Calculated properties

Q: What does r2SCAN meta-GGA give for ordered Ga0.5Al0.5Sb (No. 8)?
A: The formation energy is -0.24 eV atom⁻¹.

Task: estimate the SevenNet-0 (machine-learned potential) result for LaLuY2O6 (No. 156).
Answer: formation energy -3.51 eV atom⁻¹

Q: What does DFT-LDA give for MgCd2Zn3O6 (P31m)?
A: The formation energy is -1.61 eV atom⁻¹.

Q: What does DFT (PBE) give for SnGe3S2Te2 (No. 6)?
A: The formation energy is -0.19 eV atom⁻¹.

Q: What does r2SCAN meta-GGA give for HfZrTi2W8 (No. 156)?
A: The formation energy is -0.03 eV atom⁻¹.

Q: What does r2SCAN meta-GGA give for In4As2PSb (No. 82) (remark: doubtful: it includes the strain energy of another functional's geometry)?
A: The formation energy is -0.34 eV atom⁻¹.

Task: estimate the PBE+D3(BJ) result for a freestanding sheet of SnGeSb4Se8 (No. 8) (number of layers: 1).
Answer: formation energy -0.23 eV atom⁻¹

Q: What does DFT (PBEsol) give for Sn2ZrTiO6 (No. 107)?
A: The formation energy is -2.45 eV atom⁻¹.

Q: What does MACE-MPA-0 (machine-learned potential) give for ordered Si0.5Ge0.25Sn0.25 (No. 156)?
A: The formation energy is 0.12 eV atom⁻¹.

Task: estimate the DFT (PBEsol) result for YSc4N5 (No. 12).
Answer: formation energy -2.01 eV atom⁻¹

Q: What does MACE-MPA-0 (machine-learned potential) give for a freestanding sheet of monoclinic indium(II) selenide (No. 12) (number of layers: 1) (remark: doubtful: it includes the strain energy of another functional's geometry)?
A: The formation energy is -0.48 eV atom⁻¹.

Q: What does optB88-vdW give for SnGe4C (No. 156) (remark: doubtful: it includes the strain energy of another functional's geometry)?
A: The formation energy is 0.52 eV atom⁻¹.

Q: What does PET-OMAD-S (machine-learned potential) give for Mg5Cd (No. 12)?
A: The formation energy is -0.05 eV atom⁻¹.

Q: What does DFT (PBEsol) give for a sheet of AlGa3Te2SeS?
A: The formation energy is -0.44 eV atom⁻¹.

Task: estimate the PET-OMAD-S+D3(BJ) (machine-learned potential) result for CuAlSSe (No. 9).
Answer: formation energy -0.70 eV atom⁻¹

Q: What does DFT (PBE) give for TaWSi4 (No. 65) (remark: doubtful: it includes the strain energy of another functional's geometry)?
A: The formation energy is -0.33 eV atom⁻¹.